Relaxed structures from a DFT study of Pt on Si's site next to S on Si's site in Si (Fd-3m)

They can include metastable forms, forms that only their symmetry keeps from distorting, and reference structures, such as a clean host or a free molecule. Many lattices were held, and may come from another functional. Learned potentials proposed many of the starting structures, and made any amorphous part.

A supercell with the defect (1 Pt, 1 S and 62 Si atoms, charge -2), relaxed in r2SCAN:
64
Lattice="10.8884 0 0 0 0 10.8885 0 -10.8885 0" pbc="T T T"
Si 6.322 -4.539 0.644
S 10.675 -0.795 0.618
Si 6.098 -10.25 0.691
Si 8.834 -7.477 0.672
Si 3.484 -7.407 0.688
Si 0.638 -4.777 0.69
Si 3.36 -2.013 0.685
Si 0.935 -9.941 0.917
Si 7.479 -0.984 1.725
Si 9.955 -3.421 1.814
Si 2.035 -6.113 2.048
Si 7.451 -6.104 2.022
Si 4.747 -3.416 2.013
Si 4.775 -8.852 2.061
Si 10.186 -8.785 2.096
Si 2.117 -0.658 2.172
Si 8.799 -10.362 3.225
Si 0.584 -2.116 3.306
Si 0.672 -7.464 3.436
Si 6.139 -7.486 3.403
Si 3.403 -4.757 3.406
Si 8.844 -4.795 3.381
Si 6.107 -2.044 3.351
Si 3.464 -10.202 3.498
Si 7.511 -8.899 4.7
Si 7.455 -3.426 4.722
Si 10.17 -0.725 4.696
Si 2.039 -8.838 4.787
Si 4.772 -6.121 4.776
Si 10.198 -6.137 4.77
Si 2.021 -3.403 4.75
Si 4.798 -0.7 4.791
Si 0.641 -10.238 6.074
Si 6.122 -10.206 6.101
Si 3.403 -7.476 6.145
Si 0.685 -4.815 6.093
Si 8.811 -2.071 6.095
Si 8.839 -7.492 6.152
Si 6.125 -4.758 6.164
Si 3.421 -2.052 6.169
Si 10.16 -3.523 7.399
Si 10.202 -8.891 7.485
Si 4.777 -8.839 7.486
Si 2.054 -6.11 7.508
Si 1.985 -0.691 7.47
Si 7.404 -0.711 7.45
Si 7.514 -6.048 7.58
Si 4.844 -3.376 7.597
Si 0.573 -2.135 8.706
Si 3.391 -10.226 8.818
Si 8.747 -10.236 8.78
Si 0.667 -7.491 8.835
Si 6.121 -7.455 8.873
Si 3.4 -4.729 8.895
Si 8.794 -4.581 9.043
Si 6.295 -2.082 9.056
Si 9.543 -1.285 9.793
Si 7.459 -8.869 10.219
Si 2.133 -8.767 10.181
Si 10.195 -6.115 10.185
Si 1.958 -3.366 10.205
Si 4.75 -0.685 10.19
Si 4.877 -5.987 10.258
Pt 7.978 -2.88 10.689

A supercell with the defect (1 Pt, 1 S and 62 Si atoms, charge -2), relaxed in HSE06:
64
Lattice="10.8884 0 0 0 0 10.8885 0 -10.8885 0" pbc="T T T"
Si 6.325 -4.537 0.647
S 10.671 -0.794 0.628
Si 6.099 -10.254 0.691
Si 8.833 -7.477 0.673
Si 3.484 -7.407 0.689
Si 0.634 -4.777 0.689
Si 3.36 -2.013 0.686
Si 0.939 -9.941 0.917
Si 7.482 -0.993 1.716
Si 9.937 -3.418 1.794
Si 2.034 -6.113 2.048
Si 7.45 -6.106 2.023
Si 4.747 -3.417 2.014
Si 4.774 -8.855 2.06
Si 10.187 -8.786 2.095
Si 2.116 -0.658 2.172
Si 8.8 -10.369 3.217
Si 0.571 -2.117 3.291
Si 6.109 -2.044 3.349
Si 0.671 -7.465 3.437
Si 6.136 -7.489 3.405
Si 3.401 -4.757 3.407
Si 8.844 -4.793 3.378
Si 3.464 -10.204 3.5
Si 7.513 -8.903 4.697
Si 2.015 -3.399 4.744
Si 7.456 -3.426 4.722
Si 10.17 -0.726 4.692
Si 2.039 -8.838 4.787
Si 4.772 -6.12 4.776
Si 10.198 -6.134 4.769
Si 4.801 -0.7 4.79
Si 0.641 -10.239 6.071
Si 6.124 -10.207 6.102
Si 3.403 -7.476 6.145
Si 0.685 -4.812 6.093
Si 8.812 -2.071 6.097
Si 8.839 -7.491 6.151
Si 6.126 -4.758 6.164
Si 3.423 -2.054 6.167
Si 10.161 -3.521 7.403
Si 10.204 -8.891 7.482
Si 4.779 -8.837 7.486
Si 2.055 -6.108 7.507
Si 1.989 -0.69 7.467
Si 7.405 -0.714 7.454
Si 7.517 -6.044 7.583
Si 4.848 -3.375 7.6
Si 0.575 -2.132 8.709
Si 3.394 -10.227 8.817
Si 8.746 -10.234 8.78
Si 0.667 -7.49 8.834
Si 6.121 -7.453 8.874
Si 3.4 -4.727 8.896
Si 8.794 -4.574 9.051
Si 6.303 -2.084 9.065
Si 9.545 -1.283 9.797
Si 7.458 -8.868 10.219
Si 2.135 -8.766 10.178
Si 10.194 -6.115 10.184
Si 1.957 -3.365 10.207
Si 4.753 -0.687 10.191
Si 4.878 -5.984 10.26
Pt 7.987 -2.874 10.71

A supercell with the defect (1 Pt, 1 S and 62 Si atoms, charge -2), relaxed in PBEsol:
64
Lattice="10.8884 0 0 0 0 10.8885 0 -10.8885 0" pbc="T T T"
Si 6.331 -4.526 0.644
S 10.732 -0.829 0.612
Si 6.104 -10.262 0.697
Si 8.829 -7.472 0.673
Si 3.495 -7.397 0.687
Si 0.628 -4.774 0.693
Si 3.355 -2.01 0.689
Si 0.949 -9.928 0.915
Si 7.502 -1.02 1.691
Si 9.914 -3.403 1.772
Si 2.034 -6.112 2.048
Si 7.445 -6.101 2.025
Si 4.746 -3.415 2.012
Si 4.774 -8.858 2.061
Si 10.175 -8.796 2.09
Si 2.109 -0.664 2.179
Si 8.797 -10.39 3.201
Si 0.563 -2.127 3.284
Si 6.115 -2.04 3.344
Si 0.669 -7.471 3.428
Si 6.14 -7.492 3.407
Si 3.402 -4.755 3.409
Si 8.847 -4.785 3.375
Si 3.463 -10.202 3.505
Si 7.522 -8.911 4.689
Si 2.015 -3.396 4.746
Si 7.454 -3.424 4.723
Si 10.169 -0.732 4.69
Si 2.038 -8.834 4.789
Si 4.775 -6.12 4.776
Si 10.2 -6.135 4.762
Si 4.806 -0.701 4.791
Si 0.639 -10.241 6.065
Si 6.131 -10.206 6.104
Si 3.404 -7.472 6.145
Si 8.839 -7.491 6.147
Si 0.686 -4.816 6.092
Si 8.812 -2.072 6.105
Si 6.127 -4.757 6.167
Si 3.425 -2.054 6.17
Si 10.152 -3.533 7.407
Si 10.205 -8.892 7.48
Si 4.782 -8.836 7.483
Si 2.058 -6.104 7.511
Si 1.984 -0.69 7.467
Si 7.403 -0.72 7.467
Si 7.522 -6.041 7.586
Si 4.851 -3.373 7.607
Si 0.563 -2.128 8.708
Si 3.396 -10.227 8.811
Si 8.741 -10.22 8.788
Si 0.668 -7.49 8.829
Si 6.117 -7.446 8.872
Si 3.392 -4.716 8.902
Si 8.784 -4.57 9.066
Si 6.308 -2.096 9.082
Si 9.526 -1.279 9.798
Si 7.447 -8.86 10.225
Si 2.147 -8.756 10.173
Si 10.194 -6.116 10.181
Si 1.945 -3.353 10.212
Si 4.751 -0.688 10.19
Si 4.883 -5.968 10.258
Pt 7.991 -2.876 10.729

A supercell with the defect (1 Pt, 1 S and 62 Si atoms, charge -2), relaxed in RPBE:
64
Lattice="10.8884 0 0 0 0 10.8885 0 -10.8885 0" pbc="T T T"
Si 6.32 -4.541 0.644
S 10.699 -0.813 0.622
Si 6.104 -10.258 0.697
Si 8.831 -7.474 0.674
Si 3.488 -7.404 0.686
Si 0.632 -4.772 0.693
Si 3.358 -2.012 0.688
Si 0.947 -9.929 0.918
Si 7.498 -1.001 1.713
Si 9.935 -3.403 1.794
Si 2.034 -6.112 2.046
Si 7.447 -6.103 2.024
Si 4.747 -3.417 2.013
Si 4.775 -8.855 2.06
Si 10.179 -8.79 2.095
Si 2.112 -0.662 2.177
Si 8.796 -10.377 3.214
Si 0.571 -2.122 3.296
Si 6.113 -2.041 3.347
Si 0.671 -7.466 3.432
Si 6.139 -7.489 3.406
Si 3.401 -4.756 3.408
Si 8.847 -4.787 3.376
Si 3.465 -10.201 3.502
Si 7.518 -8.906 4.693
Si 2.016 -3.397 4.747
Si 7.455 -3.424 4.723
Si 10.168 -0.728 4.695
Si 2.038 -8.835 4.788
Si 4.772 -6.121 4.776
Si 10.197 -6.135 4.766
Si 4.803 -0.702 4.791
Si 0.64 -10.239 6.068
Si 6.128 -10.206 6.101
Si 3.404 -7.474 6.146
Si 8.837 -7.492 6.147
Si 0.686 -4.815 6.091
Si 8.812 -2.071 6.103
Si 6.126 -4.758 6.164
Si 3.423 -2.055 6.168
Si 10.157 -3.529 7.405
Si 10.204 -8.889 7.48
Si 4.781 -8.838 7.485
Si 2.056 -6.106 7.51
Si 1.988 -0.69 7.466
Si 7.401 -0.717 7.46
Si 7.519 -6.047 7.58
Si 4.846 -3.374 7.6
Si 0.575 -2.131 8.706
Si 3.395 -10.227 8.814
Si 8.743 -10.222 8.781
Si 0.667 -7.489 8.832
Si 6.119 -7.451 8.872
Si 3.396 -4.722 8.899
Si 8.788 -4.583 9.049
Si 6.295 -2.091 9.065
Si 9.538 -1.279 9.784
Si 7.453 -8.864 10.224
Si 2.141 -8.761 10.173
Si 10.195 -6.116 10.184
Si 1.954 -3.36 10.21
Si 4.75 -0.687 10.192
Si 4.877 -5.98 10.257
Pt 7.985 -2.88 10.716
